Calculated properties

hexagonal La2O3 (P-3m1), Zn on La's site, charge +2, spin 3/2, about C3v symmetry, nucleus: La with 7 O at 2.34 to 2.76 Å, 2.75 Å from the atom with the most spin, mean of 3 alike by PBEsol on HSE06 geometries (remark: a lower, rearranged state exists; the ground state is unsure; the isotropic part lacks core polarization) -> ¹³⁹La isotropic hyperfine coupling constant -5.62 MHz, ¹³⁹La dipolar hyperfine term A_dip (A∥ = A_iso + 2A_dip) 0.45 MHz
monoclinic ZrO2 (P21/c), La on Zr's site next to N on O's site, charge +1, spin 1/2, on the O site with 3 Zr at a mean 2.09 Å, about C1 symmetry, nucleus: La with 6 O at 2.24 to 2.44 Å and 1 N at 2.94 Å, part of the defect, 2.94 Å from the atom with the most spin by r2SCAN on HSE06 geometries (remark: the isotropic part lacks core polarization) -> ¹³⁹La isotropic hyperfine coupling constant -3.54 MHz, ¹³⁹La dipolar hyperfine term A_dip (A∥ = A_iso + 2A_dip) 1.38 MHz
monoclinic hafnium dioxide (P2_1/c), lanthanum incorporated on the hafnium sublattice neighboring niobium incorporated on the hafnium sublattice, charge -1, spin 1/2, about C1 symmetry, nucleus: La with 7 O at 2.25 to 2.44 Å, part of the defect, 3.34 Å from the atom with the most spin by PBEsol on HSE06 geometries (remark: hardly checked against measurements for such a metal; the isotropic part lacks core polarization) -> ¹³⁹La isotropic hyperfine coupling constant 0.99 MHz, ¹³⁹La dipolar hyperfine term A_dip (A∥ = A_iso + 2A_dip) 0.54 MHz
alpha-aluminium oxide, gallium incorporated on the aluminum sublattice neighboring lanthanum incorporated on the aluminum sublattice, charge -1, spin 1/2, about C1 symmetry, nucleus: La with 10 O at 2.13 to 3.04 Å, part of the defect, 3.31 Å from the atom with the most spin by DD-PBE0 on HSE06 geometries (remark: this charge is never the stable one; the isotropic part lacks core polarization) -> ¹³⁹La isotropic hyperfine coupling constant 10.1 MHz, ¹³⁹La dipolar hyperfine term A_dip (A∥ = A_iso + 2A_dip) 0.62 MHz
HZO (Pc), carbon incorporated on the oxygen sublattice neighboring lanthanum incorporated on the hafnium sublattice, polar orthorhombic phase, Hf and Zr in alternate (001) planes, charge 0, spin 1/2, on the O site with 2 Hf and 2 Zr at a mean 2.19 Å, about C1 symmetry, nucleus: La with 7 O at 2.29 to 2.79 Å and 1 C at 2.58 Å, part of the defect, 2.58 Å from the atom with the most spin by PBEsol on HSE06 geometries (remark: this charge is never the stable one; the isotropic part lacks core polarization) -> ¹³⁹La isotropic hyperfine coupling constant -14.2 MHz, ¹³⁹La dipolar hyperfine term A_dip (A∥ = A_iso + 2A_dip) 7.32 MHz